Computed values

With HISS+SOC, we obtain for the Au$_4$CuGa(100) surface (Cmmm, #65) (8.3-Å-thick slab) a mean density of states in a window of roughly ±0.2 eV centred on E$_F$ of 0.246 states/eV per atom.
With DFT-PBEsol, we obtain for the (10-10) surface of NiCu2Zn3 (P-3m1) (7.1 Å film) an E$_{vac}$ − E$_F$ of 4.66 eV.
Calculations on Zn substituting for Ga (site 2 of 3) in Sr2Rh3PtGa4 (P-4m2) (1 in 16) with DFT-PBEsol yield a mean density of states in a window of roughly ±0.4 eV centred on E$_F$ of 0.409 states/eV per atom.
Calculations on Lu$_4$S$_5$O$_3$ (Cm, #8) with DFT (LDA) (remark: doubtful) yield an electron effective mass m* of 1.01 m_0.
With DFT-r2SCAN, we obtain for a thin (110)-oriented layer of CaMgAuIn (approximately 12 Å thick, indexed in the unit cell of the ordered structure) a mean density of states in a window of roughly ±0.2 eV centred on E$_F$ of 0.523 states/eV per atom.
Calculations on MgZrSn (P4/nmm, #129) with r²SCAN+rVV10 yield a cell volume per atom of 22.0 Å3/atom.
With r²SCAN+D4, we obtain for the B2 BeCu(110) surface (15.1-Å-thick slab) an E$_{vac}$ − E$_F$ of 5.14 eV.
Calculations on a neutral vacancy on the Ba sublattice in BaFeRhP$_2$ (I$\bar{4}$m2, #119) (supercell of 25 atoms) with PBEsol+DMFT yield a maximum PM-phase persistent d-shell moment of 0.166 Bohr magnetons and a maximum equal-time d-shell moment of 1.754 Bohr magnetons.